formula & symmetry & system & functional & bond length r(C–Ge) in the defect centre [Å] & total spin moment m_spin [μ_B] \\
\hline
wurtzite AlN & P63mc & C on N's site next to Ge on Al's site, charge 0, Cs symmetry & r2SCAN & 1.847 & 0 \\